Simulation summary

Compound & Space group & System & Method & Remark & Result \\
\hline
monoclinic Ga2O3 & - & point defect N_O, O site with CN = 3 (two neighbors are tetrahedral Ga), charge state -1, carrier scattering omitted, defect density 1E20/cm3, direction-averaged & PBEsol (partly with r2SCAN force constants) + T-matrix and Boltzmann transport & the same calculation in r2SCAN missed its lab check on dopants that give free carriers & κ_lat at 300 K with the defects modeled as pure mass disorder 17.0 W/(m·K) \\
diamond (C) & - & point defect B_C, charge state q = 0, spin S = 1/2, defect density 1×10²⁰ cm⁻³ & r2SCAN + T-matrix and Boltzmann transport & this method missed its lab check; leaves out scattering by the defect's spin or reorientation; the change in the bonds probably reaches beyond the atoms calculated; rough, as its electronic state depends on the k-points; the force constants are rough; sensitive to a small gap between the defect's levels & κ_lat at 300 K with the defects modeled as pure mass disorder 2310 W/(m·K); lattice thermal conductivity at 300 K with defect scattering from force-constant changes only 1280 W/(m·K) \\
cubic InP & F-43m & substitutional vanadium impurity at the In site, defect conc. 1E20/cm³, zero charge, 2 unpaired e⁻ & PBEsol (partly with r2SCAN force constants) + T-matrix and Boltzmann transport & the same calculation in r2SCAN missed its lab check; leaves out scattering by the defect's spin or reorientation & κ_lat at 300 K with the defects modeled as pure mass disorder 33.8 W/(m·K); lattice thermal conductivity at 300 K with defect scattering from force-constant changes only 33.1 W/(m·K) \\
c-BP & - & point defect Cr_i, neutral, defect concentration 1 × 10²⁰ cm⁻³ & PBEsol (partly with r2SCAN force constants) + T-matrix and Boltzmann transport & the same calculation in r2SCAN missed its lab check; from a small supercell, whose images affect the defect strongly & kL (T = 300 K, boundary scattering length 20 nm) 23.0 W/(m·K); kL (T = 300 K, boundary scattering length 100 nm) 48.0 W/(m·K); kL (T = 300 K, boundary scattering length 1000 nm) 93.2 W/(m·K) \\